Simulation summary

* gaseous ZnCl(NMe2)⁺, doublet, cation of: chloro(dimethylamido)zinc: ωB97X-D3(BJ) zero-point energy 2.232 eV
* the gas-phase dissociative electron attachment e⁻ + TaCl3(NH2) → TaCl3 + NH2⁻: PBE0-D3(BJ)//ωB97X-D3(BJ) (remark: not checked against measurements; a ground state's spin is unsure) thermochemical onset at 0 K 3.54 eV
* the reaction Nb(CH3)2Cl* → Nb(CH3)2* + Cl* on Si-terminated NbSi2(10-12): r²SCAN+rVV10//rev-vdW-DF2 (remark: the same calculation in rev-vdW-DF2 missed its lab check; the surface itself rearranges) transition-state energy relative to the adsorbed reactant 0.87 eV
* β-SiC, As interstitial (As_i), charge +1, 2 unpaired electrons, no free-carrier scattering, 1e20 defects/cm³: r²SCAN + T-matrix and Boltzmann transport (remark: this method missed its lab check on dopants that give free carriers; the defect's scattering is probably a little low; leaves out scattering by the defect's spin or reorientation) average inverse relaxation time for phonon-defect scattering at 2 THz 1.6 ns⁻¹, average inverse relaxation time for phonon-defect scattering at 3 THz 13 ns⁻¹, average inverse relaxation time for phonon-defect scattering at 4 THz 120 ns⁻¹, average inverse relaxation time for phonon-defect scattering at 6 THz 410 ns⁻¹, average inverse relaxation time for phonon-defect scattering at 8 THz 230 ns⁻¹, average inverse relaxation time for phonon-defect scattering at 12 THz 150 ns⁻¹
* a-SiO2 slab with 4.1 surface OH per nm², reaction [C4H7O2]* + Ru(tmm)(CO)3 → [C4H7O2]Ru(tmm)(CO)2* + CO (Ru(tmm)(CO)3 = tricarbonyl(trimethylenemethane)ruthenium) at a full inhibitor layer of butanoic acid (bound by nPrCOOH + OH* → C4H7O2* + H2O; 3.4 per nm²), 1.45 nm² cell: HSE06-D3(BJ)//r²SCAN+rVV10 (remark: not checked against measurements; one patch of a glass that a learned potential made; the slab has a lower form) energy of the adsorbed products relative to the separated reactants 0.85 eV, reaction energy from the separated reactants to the separated products 1.06 eV
* Al (Fm-3m), substitutional Ag on the Al site at the 1/2⟨110⟩ edge dislocation, Burgers vector 1/2⟨110⟩, line along ⟨112⟩, glide plane (111), one defect per 9.8 Å of line: DFT (PBEsol) dNN(Ag) at the dislocation core 2.67 angstrom, Loewdin partial charge of the silver atom at the dislocation core 0.83 e, distance of the lowest-energy site from the dislocation core centre 4.7 angstrom, percentage excess in Voronoi volume at its preferred site in the pristine core -1.9 %
* bond scission of adsorbed CH3CH2CH2CH2 that gives CH3CH2CHCH2* and H* on ruthenium (10-11): RPBE//rev-vdW-DF2 (remark: not checked against measurements) reaction energy with each species adsorbed separately -0.30 eV
* w-GaN:Sc with Sc at 25% of cation sites, located in every other (0001) cation plane, stress-free, Ga36Sc12N48 cell: DFT-LDA (remark: not checked against measurements) ε⊥^S (static, E ⊥ c) 10.84, static k value along c at fixed strain 12.20
* Al3Ti (I4/mmm), (101) face, outer planes as cut: Al/Al/Ti/Al at depths of 0.0/0.9/1.8/2.6 Å, axes: 3.8 × 3.8 × 8.6 Å: rev-vdW-DF2 (remark: not checked against measurements) E_vac − EF 4.1 eV
* Ca2Pt2Ge (C2/c), r2SCAN structure, axes b < c < a: LAK ρ0λ from the directionally averaged conductivity in the constant-mean-free-path approximation 19.6 ×10⁻¹⁶ Ω m²
* gaseous Pt(cod)⁻, doublet, anion of: (1,5-cyclooctadiene)platinum: ωB97X-D3(BJ) Hirshfeld charge of the platinum atom -0.50 e, Hirshfeld charge on the 1,5-cyclooctadiene ligand -0.50 e, Hirshfeld atomic spin population of platinum 0.89, Hirshfeld spin population on the 1,5-cyclooctadiene ligand 0.11
* the gas-phase protolysis SiH2I2 + HCl → SiHClI2 + H2: r²SCAN-D4//ωB97X-D3(BJ) (remark: the same calculation in ωB97M-V missed its lab check on activation energies) ΔH‡ (298 K, singlet path, vs. separated reactants) 134.3 kJ mol⁻¹
* a-Ta2O5 slab with 4.7 surface OH per nm², HfCl4 adsorbed on a full inhibitor layer of aniline (bound by aniline + OH* → C6H6N* + H2O; 3.9 per nm²), 1.27 nm² cell: optB88-vdW//r²SCAN+rVV10 (remark: not checked against measurements; one patch of a glass that a learned potential made; the slab has a lower form) non-dissociative adsorption energy (negative if bound) -0.70 eV
* a-Al2O3 slab with 7.2 surface OH per nm², reaction C6H6N* + H* → aniline at a full inhibitor layer of aniline (bound by aniline + OH* → C6H6N* + H2O; 4.5 per nm²), 1.11 nm² cell: transition-state theory on r²SCAN+rVV10 (remark: this method missed its lab check on layers' densities and losses; one patch of a glass that a learned potential made; the slab has a lower form) common logarithm of k_des in s⁻¹ for the volatile product at 250 °C 4.2
* RuSi (Pm-3m), isolated [100] nanowire with a diameter of 0.81 nm, made, 12 atoms per repeat, as Ru6Si6, 300 K, current along the wire: RPBE on rescaled r²SCAN geometries (remark: not checked against measurements; functionals differ widely on its moments; its moments gain little, and may vanish with more k-points) ballistic-limit conductance (chemical potential shift Δμ = -0.2 eV) 4.97 G₀, ballistic-limit conductance (chemical potential shift Δμ = -0.1 eV) 6.75 G₀, ballistic-limit conductance (chemical potential shift Δμ = +0.1 eV) 5.22 G₀, ballistic-limit conductance (chemical potential shift Δμ = +0.2 eV) 5.11 G₀
* transition state for N diffusion into Ni/Si-terminated NiSi(111), axes b < a < c, the most weakly bound atom of an adsorbed layer of 10.4 N atoms/nm² (8 per cell), with the others left on the surface, between its most stable site up to 2.15 Å deep and that 2.15 to 4.3 Å deep: rev-vdW-DF2 (remark: a whole plane shifted sideways, so it may depend on the slab's size) N local-mode frequency, lower of two normal to the migration path, host frozen 497 cm⁻¹, upper transverse-mode frequency of nitrogen in the rigid-lattice approximation 616 cm⁻¹
* the first transition state in the aqueous cleavage of the In-As bond of In(OH)2(H2O)-AsH2 (a cluster model of InAs) by water, 3 further explicit waters, in pure water, hydrolysis; at this point: H transfer: ωB97M-V/SMD//B3LYP-D4 Wiberg bond index (WBI) for the In-As bond to the departing group 0.73, IAO partial charge of the central In 1.42 e, leaving As atom charge (IAO) 0.07 e
* gas-phase reaction SeFCl → SeCl + F: a collision-limit estimate on PBE0-D3(BJ) (remark: not checked against measurements) log10(k∞,max/s⁻¹) at 200 °C -19.3, log10(k∞,max/s⁻¹) at 300 °C -13.2, log10(k∞,max/s⁻¹) at 400 °C -8.9
* gaseous BCpCl, name: chloro(cyclopentadienyl)boron: ωB97M-V//ωB97X-D3(BJ) (remark: not checked against measurements) adiabatic IE 4.89 eV
* one Sb atom on free-standing monolayer 1H-TaS2 with one Ta vacancy, at the transition state for passing through: rev-vdW-DF2 out-of-plane distance from the centre plane of the sheet 1.50 angstrom, Sb Bader charge 1.16 e, Hirshfeld moment on Sb 0.00 Bohr magnetons, total spin magnetic moment 0 Bohr magnetons, shortest Sb-S distance 2.48 angstrom, deformation energy of the sheet 1.71 eV
* gaseous AlH(OSiMe3), name: hydrido(trimethylsiloxo)aluminium: ωB97X-D3(BJ) zero-point energy 3.309 eV
* SiCl3I(ads) → SiCl3(ads) + I(ads) on TiSi(210) (Si termination, b < c < a setting): harmonic transition-state theory on rev-vdW-DF2 (remark: this method missed its lab check on barriers) decadic logarithm of the forward rate coefficient in s⁻¹ at 200 °C 10.5, decadic logarithm of the forward rate coefficient in s⁻¹ at 300 °C 10.9, decadic logarithm of the forward rate coefficient in s⁻¹ at 400 °C 11.1, base-10 logarithm of the per-site reverse rate constant in s⁻¹ at 300 °C and unit coverages -4.5, log10 of the reaction probability per gas-surface collision at 300 °C 0.0
* bare TiN(100), tricarbonyl(trimethylenemethane)ruthenium adsorbed on a full inhibitor layer of butanethiol (bound by BuSH → C4H9S* + ½ H2; 5.6 per nm²), less one molecule per cell,, 1.78 nm² cell: optB88-vdW//r²SCAN+rVV10 (remark: not checked against measurements; the reference layer relaxed to a lower form) non-dissociative adsorption energy (negative if bound) -0.60 eV
* amorphous-phase Ga2O3, O atom (neighbours Ga at 1.96 Å (which has 5 O), Ga at 1.97 Å (5 O), Ga at 2.01 Å (6 O); 2.62 Å from the defect) at interstitial H (charge -1; as H on metal; nearest metals Ga at 1.5 Å, Ga at 3.0 Å, Ga at 3.1 Å, Ga at 3.1 Å and Ga at 3.2 Å): r2SCAN meta-GGA (remark: not checked against measurements; a learned potential made the glass; usually not the lowest form at this charge; without the cell's charged background, about 0.2 eV higher per unit of positive charge; with the core hole its sign may differ) O 1s BE shift (initial state only) vs. mean O BE of the defect-free film -1.17 eV, O 1s binding energy shift in the initial-state approximation, relative to the same atom without the defect -0.89 eV